First-principles data

r²SCAN gives LiBiO2 in P1 a crystal density of 6.91 g/cc, an energy relative to the most stable decomposition products of 9 meV atom⁻¹ and a cohesive energy of the solid of 3.98 eV atom⁻¹.
r²SCAN gives KPS₃ in Immm, No. 71 a crystal density of 2.08 g/cc, an energy relative to the most stable decomposition products of -44 meV atom⁻¹ and a cohesive energy of the solid of 3.41 eV atom⁻¹.